First-principles data

Q: What does r2SCAN give for Pt3Y3Pr2 [P-421c, tetragonal] (remark: 4f moments left out)?
A: The magnetic moment is 0.00 μB per atom.

Task: estimate the r2SCAN result for the Mo15N16(24-3) surface [Cm, monoclinic].
Answer: surface energy 2.48 J/m²

Task: estimate the PBE0 result for chalcopyrite GaAgS2 [I-42d, tetragonal].
Answer: theoretical least direct gap 2.90 eV, density 4.62 g/cm³ and energy above competing phases -91 meV/atom
As measured, it has a band gap of 2.55 eV (chalcopyrite) and a density of 4.72 g/cm³ (chalcopyrite, X-ray).

Task: estimate the r2SCAN result for Li3SbO4 [P2/c, monoclinic].
Answer: density 4.55 g/cm³, energy above competing phases -42 meV/atom and cohesive energy 4.35 eV/atom

Q: What does OFR2 give for Mn3Co2 [R-3m]?
A: The density is 8.76 g/cm³ and the states at Fermi level is 1.16 per eV per atom.

Task: estimate the r2SCAN result for AuIrZr [Cmcm, orthorhombic].
Answer: magnetic moment 0.00 μB per atom

Task: estimate the r2SCAN result for Ga3CdY2Ge [P-3m1, trigonal].
Answer: formation energy -0.62 eV per atom

Task: estimate the r2SCAN result for MgHf3N4 [P63/mmc].
Answer: magnetic moment 0.00 μB per atom

Task: estimate the r2SCAN+rVV10 result for GeO2 [Pbca, orthorhombic].
Answer: density-of-states mass of the electrons 0.27 mₑ, density-of-states mass of the holes 8.29 mₑ, electrons' least distance to the next band, among the states near their edge 2.47 eV, electron mass in the lightest direction 0.26 mₑ, electron mass in the heaviest direction 0.28 mₑ and distance from the electrons' edge to the other spin's 0.00 eV

Task: estimate the r2SCAN result for Sn16In15AgO56 [R-3m, rhombohedral].
Answer: density 7.16 g/cm³, energy above competing phases 116 meV/atom and cohesive energy 4.54 eV/atom

Q: What does r2SCAN+rVV10 give for NaBiS2 [Fdd2]?
A: The formation energy is -0.88 eV per atom.

Q: What does r2SCAN give for Zn20Ge2Si18AsN39 [P1]?
A: The density is 5.05 g/cm³, the energy above competing phases is 81 meV/atom and the cohesive energy is 4.71 eV/atom.

Task: estimate the r2SCAN+rVV10 result for Sr3GeO5 [Pa-3, cubic].
Answer: shear modulus 41 GPa and Young's modulus 107 GPa

Task: estimate the r2SCAN result for a neutral vanadium-site vacancy in VGd4O4Se4 [C2/m, monoclinic].
Answer: change of the net moment by a vacancy -4.97 μB

Task: estimate the r2SCAN result for Au12Ti28Si2C21 [P-3, trigonal].
Answer: volume 12.6 Å³ per atom

Q: What does r2SCAN+U give for Cu2RaO4 [P4/mnc, tetragonal]?
A: The theoretical band gap is 1.37 eV.

Task: estimate the HSE06 result for SrAgSF [P4/nmm].
Answer: theoretical band gap 2.37 eV

Q: What does r2SCAN give for HgNb2C [P-3m1, trigonal]?
A: The shear modulus is 71 GPa and the Young's modulus is 185 GPa.

Q: What does r2SCAN give for ordered Hf0.25Ti0.75O2 [C222, orthorhombic]?
A: The shear modulus is 54 GPa and the Young's modulus is 149 GPa.

Task: estimate the r2SCAN result for W4Nb4Bi9AgO36 [Pm, monoclinic].
Answer: formation energy -2.03 eV per atom

Q: What does r2SCAN give for Bi4Cs2O11 [C2/m, monoclinic]?
A: The shear modulus is 26 GPa and the Young's modulus is 68 GPa.

Task: estimate the r2SCAN+rVV10 result for the SrLi2S2(0001) surface [P-3m1, trigonal].
Answer: semilocal ionisation energy 4.74 eV and semilocal electron affinity 1.11 eV

Task: estimate the r2SCAN result for the ZnCuLiTe2(11-20) surface [P3m1, trigonal].
Answer: surface energy 0.28 J/m²

Task: estimate the r2SCAN result for Hf3NbFe4Sn4 [P-43m] (remark: with spin-orbit coupling).
Answer: energy above competing phases 111 meV/atom